[r²SCAN+U] ZnCrRhO4 in Imma (remark: without LO-TO splitting): top optical phonon = 651 cm⁻¹
[r²SCAN and r²SCAN+rVV10] RbDy2CuSe4 in Cmcm: highest polar longitudinal frequency = 217 cm-1
[r²SCAN+rVV10] KGa2Cl7 in Pna21: rms displacement along one axis at 298 K (K) = 0.228 Å, rms displacement along one axis at 298 K (Ga) = 0.163 Å, rms displacement along one axis at 298 K (Cl) = 0.194 Å
[HSE06+SOC] Cd8Te7Se in F-43m: undoped conductivity over relaxation time (600 K) = 6.5e-05 ×10¹⁸ per Ω m s, undoped conductivity over relaxation time (900 K) = 0.0044 ×10¹⁸ per Ω m s